Simulation summary

Compound  Space group  System  Theory  Result
Ti2GaC MAX phase  P63/mmc  -1.2% uniaxial strain along [0001]  r2SCAN  electronic density of states near the Fermi level (within about 0.2 eV) 0.327 states/eV per atom; E(ε) − E(0) 1.673 meV/atom; longitudinal stress in uniaxial tension (+) or compression (−) -3.190 GPa
hcp iron  -  +2% uniaxial strain along [1-100]  HSE06  electronic density of states near the Fermi level (within about 0.2 eV) 0.827 states/eV per atom; mean Fermi velocity ⟨vF⟩ 5.113 10⁵ m/s; E(ε) − E(0) 6.903 meV/atom; longitudinal stress in uniaxial tension (+) or compression (−) 10.97 GPa
orthorhombic Sr6ZnIn  Cmmm  -  HSEsol  electronic density of states near the Fermi level (within about 0.2 eV) 0.588 states/eV per atom
eta2-AlCu  C2/m  +0.75% biaxial strain in the (001) plane  PBEsol  electronic density of states near the Fermi level (within about 0.2 eV) 0.209 states/eV per atom; E(ε) − E(0) 0.992 meV/atom; mean in-plane normal stress in the tension-positive convention 1.731 GPa
trigonal MgCu2F6  P-31m  -  PBEsol  electronic density of states near the Fermi level (within about 0.2 eV) 0.978 states/eV per atom; spin polarization P close to the Fermi level -100 %; max. atomic spin moment ms 0.742 Bohr magnetons
tetragonal Ti2MnIn  P4/mmm  -  MS2  electronic density of states near the Fermi level (within about 0.2 eV) 0.378 states/eV per atom; mean Fermi velocity ⟨vF⟩ 2.603 10⁵ m/s
orthorhombic Sc3Ni  Cmcm  -  r2SCAN  electronic density of states near the Fermi level (within about 0.2 eV) 1.253 states/eV per atom
monoclinic TaPtSe4  P2/m  -  MS1  electronic density of states near the Fermi level (within about 0.2 eV) 0.525 states/eV per atom
hexagonal lutetium monoselenide  P63/mmc  -  BEEF-vdW  electronic density of states near the Fermi level (within about 0.2 eV) 0.303 states/eV per atom
tetragonal CoPd4Ni2Au  P4mm  -  r2SCAN  electronic density of states near the Fermi level (within about 0.2 eV) 0.951 states/eV per atom; spin polarization P close to the Fermi level -69.47 %; max. atomic spin moment ms 2.228 Bohr magnetons
orthorhombic MnCoBi3  Cmmm  +3.6% shear strain between [001] and [010]  r2SCAN  electronic density of states near the Fermi level (within about 0.2 eV) 0.490 states/eV per atom; spin polarization P close to the Fermi level -7.16 %; max. atomic spin moment ms 3.978 Bohr magnetons
trigonal Ti6C  P-31m  -  LDA  electronic density of states near the Fermi level (within about 0.2 eV) 0.992 states/eV per atom